Ba2ZrSnO6 [P4/mmm]
functional: rigid-ion Morse (force field)
elastic modulus C44: 89.41 GPa
isotropic Poisson ratio (VRH): 0.254
polycrystalline P-wave velocity: 6.658 km/s
aggregate shear-wave velocity VS: 3.824 km/s
θD from the mean sound velocity: 519.6 K

Cs3 Nb1 O8 [I-42m, no. 121]
functional: MACE-MPA-0 (machine-learned potential)
elastic modulus C44: 11.38 GPa
isotropic Poisson ratio (VRH): 0.326
polycrystalline P-wave velocity: 3.338 km/s
aggregate shear-wave velocity VS: 1.697 km/s
θD from the mean sound velocity: 208.6 K

ZrMoN2 [P-6m2]
functional: PET-OMAD-S (machine-learned potential)
elastic modulus C44: 131.9 GPa

Ag3 Rh3 Sb2 [P4mm, no. 99]
functional: MACE-MPA-0 (machine-learned potential)
elastic modulus C44: 32.59 GPa

Zn2STe [R3m]
functional: Stillinger-Weber (force field)
elastic modulus C44: 28.08 GPa
isotropic Poisson ratio (VRH): 0.330
polycrystalline P-wave velocity: 5.381 km/s
aggregate shear-wave velocity VS: 2.711 km/s
θD from the mean sound velocity: 312.6 K

ordered Cd0.5Hg0.5Se [P-4m2, no. 115]
functional: PBE+D3(BJ)
elastic modulus C44: 19.65 GPa
isotropic Poisson ratio (VRH): 0.380
polycrystalline P-wave velocity: 3.157 km/s
aggregate shear-wave velocity VS: 1.389 km/s
θD from the mean sound velocity: 151.3 K

C1 Cr1 N1 Nb1 [R3m, no. 160]
functional: PET-OMat-S (machine-learned potential)
elastic modulus C44: 42.68 GPa
isotropic Poisson ratio (VRH): 0.353
polycrystalline P-wave velocity: 7.251 km/s
aggregate shear-wave velocity VS: 3.454 km/s
θD from the mean sound velocity: 534.5 K

In1 N1 Pb2 [P6_3/mmc, no. 194]
functional: MACE-MPA-0 (machine-learned potential)
elastic modulus C44: 5.70 GPa
isotropic Poisson ratio (VRH): 0.362
polycrystalline P-wave velocity: 2.296 km/s
aggregate shear-wave velocity VS: 1.067 km/s
θD from the mean sound velocity: 123.3 K

B1 Ga1 P2 [R3m, no. 160]
functional: MACE-MPA-0 (machine-learned potential)
elastic modulus C44: 44.43 GPa
isotropic Poisson ratio (VRH): 0.292
Vickers hardness (empirical model): 6.956 GPa
polycrystalline P-wave velocity: 6.480 km/s
aggregate shear-wave velocity VS: 3.513 km/s
θD from the mean sound velocity: 464.6 K

Cr4AlGeC2 [P-6m2]
functional: PET-OMat-S (machine-learned potential)
elastic modulus C44: 98.72 GPa

Mg1 Na1 Sb1 [P4/nmm, no. 129], lattice fixed to that of NaMgBi
functional: PET-MAD-S 1.6 (machine-learned potential)
elastic modulus C44: 11.99 GPa
isotropic Poisson ratio (VRH): 0.238
polycrystalline P-wave velocity: 3.646 km/s
aggregate shear-wave velocity VS: 2.138 km/s
θD from the mean sound velocity: 230.0 K

La2 P2 Te1 Zn1 [P-6m2, no. 187]
functional: PET-OMat-S (machine-learned potential)
elastic modulus C44: 0.54 GPa

Be7 Hg1 S6 Te2 [P3m1, no. 156]
functional: SevenNet-0 (machine-learned potential)
elastic modulus C44: 25.78 GPa
isotropic Poisson ratio (VRH): 0.313
polycrystalline P-wave velocity: 4.908 km/s
aggregate shear-wave velocity VS: 2.562 km/s
θD from the mean sound velocity: 327.2 K

Cd1 I6 Pb2 [P3m1, no. 156]
functional: SevenNet-l3i5+D3(BJ) (machine-learned potential)
elastic modulus C44: 4.07 GPa
isotropic Poisson ratio (VRH): 0.325

Ba1 Ge1 In2 Si1 [I4mm, no. 107]
functional: SevenNet-0 (machine-learned potential)
elastic modulus C44: 3.62 GPa
isotropic Poisson ratio (VRH): 0.420
polycrystalline P-wave velocity: 2.878 km/s
aggregate shear-wave velocity VS: 1.069 km/s
θD from the mean sound velocity: 120.2 K

CuAl5 [R-3c]
functional: EAM (force field)
elastic modulus C44: 27.39 GPa